DFT results

## RuMg$_{2}$H$_{6}$ (111) surface [Fm$\bar{3}$m], 11.4 Å thick film
BLYP results
ionization potential: 5.00 eV

## Al$_{3}$B$_{3}$As$_{4}$Sb$_{2}$ [P3m1], S on the As site (site 2 of 4), 1-in-12 replacement
PBEsol results
remark: doubtful
total magnetization of the cell: 0.108 Bohr magnetons
max. atomic spin moment m$_{s}$: 0.015 Bohr magnetons

## Fr$_{2}$Se (110) surface [Fm$\bar{3}$m], 14.9 Å thick film
HSE06 results
surface energy: 0.17 J/m^2

## PtNbGe (010) surface [Pnma], 9.8 Å thick film
r2SCAN results
surface energy: 2.01 J/m^2

## FrRbMnF6 [F-43m], (110) surface, 12.5 Å film
HISS results
calculated VBM–CBM gap: 6.50 eV

## ZnPd$_{4}$YMg$_{2}$ [R$\bar{3}$m], neutral Zn vacancy, 32-atom supercell
PBEsol results
near-Fermi-level density of states (DOS, window half-width ≈ 0.4 eV): 0.428 states/eV per atom

## ordered Ga$_{0.875}$Al$_{0.125}$P$_{0.375}$As$_{0.625}$ [Cm], S on the As site (site 4 of 5), 1-in-10 replacement
r2SCAN results
remark: doubtful
substitutional energy: 0.56 eV

## MoBi$_{2}$O$_{6}$ [P4$_{2}$/mnm], vanadium on the Mo site, 1-in-4 replacement
PBEsol results
substitutional energy: 0.47 eV

## AgAlTe$_{2}$ (silver aluminium telluride) [I$\bar{4}$2d], Ga on the Al site, 1-in-8 replacement
PET-OMat-S (machine-learned potential) results
substitutional energy: 0.31 eV

## Mo$_{3}$Nb$_{3}$CN$_{5}$ [P3m1], neutral Nb vacancy (site 3 of 3), 48-atom supercell
r2SCAN results
near-Fermi-level density of states (DOS, window half-width ≈ 0.4 eV): 0.432 states/eV per atom

## In$_{2}$Pd$_{8}$La (010) surface [P$\bar{1}$], 18.5 Å thick film
AM05 results
remark: doubtful: it includes the strain energy of another functional's geometry
surface energy: 1.45 J/m^2

## Au$_{2}$RhY [P4/mmm], Hf on the Y site, 1-in-8 replacement
r2SCAN+SOC results
substitutional energy: 0.68 eV

## BaCaZn2Ga2 [P-3m1], Cd substituting for Ga, 1 in 8
HSE06 results
near-Fermi-level density of states (DOS, window half-width ≈ 0.4 eV): 0.414 states/eV per atom

## ReWNb$_{2}$Se$_{8}$ [Pmm2], Sb on the Se site (site 3 of 4), 1-in-16 replacement
rVV10 results
near-Fermi-level density of states (DOS, window half-width ≈ 0.4 eV): 0.474 states/eV per atom
total magnetization of the cell: 0.000 Bohr magnetons
max. atomic spin moment m$_{s}$: 0.000 Bohr magnetons

## Ga$_{3}$Ir$_{2}$La$_{2}$ [C2/m]
optB88-vdW results
cell volume per atom: 21.2 Å3/atom

## Al$_{2}$AgAu$_{2}$Mg [P$\bar{3}$m1]
EAM (force field) results
remark: without LO-TO splitting
highest phonon wavenumber at q = 0 (without LO–TO splitting): 287 cm^-1

## copper(II) aluminate spinel, neutral Cu on the Al site, 28-atom supercell
PBEsol results
remark: doubtful: the average over energy may be far from the value at the Fermi level itself, and can even change the other way
near-Fermi-level density of states (DOS, window half-width ≈ 0.4 eV): 0.562 states/eV per atom

## Sr5Ge2Si [I4/mcm], Ga substituting for Si, 1 in 4
PBEsol results
remark: doubtful: it relaxed to a cell whose proportions differ from the given one's by over 8%
substitutional energy: 0.35 eV

## body-centered cubic niobium metal, substitutional Pt, 1-in-32 replacement
r2SCAN results
a: 3.294 Å
average distance from the impurity site to the 8 nearest atoms: 2.851 Å
volume change per atom: -0.937 %

## SnPdTi$_{6}$ [Pm$\bar{3}$]
r2SCAN results
a: 5.131 Å

## Fe4NiIn2 [C2/m]
r2SCAN results
magnetic moment per atom: 1.52 Bohr magnetons per atom

## La$_{3}$Se$_{2}$S [P$\bar{3}$m1], neutral Se on the S site, 24-atom supercell
vdW-DF3-opt2 results
near-Fermi-level density of states (DOS, window half-width ≈ 0.4 eV): 0.578 states/eV per atom

## Al4NAs3 [C2], neutral As vacancy (site 1 of 2), 48-atom cell
PBEsol results
near-Fermi-level density of states (DOS, window half-width ≈ 0.4 eV): 0.092 states/eV per atom

## Tl$_{3}$AsSe$_{3}$ (thallium arsenic selenide) [R3m], (11$\bar{2}$0)-oriented surface, 14.7 Å thick film
HSE06@PBE results
electron affinity (EA): 3.44 eV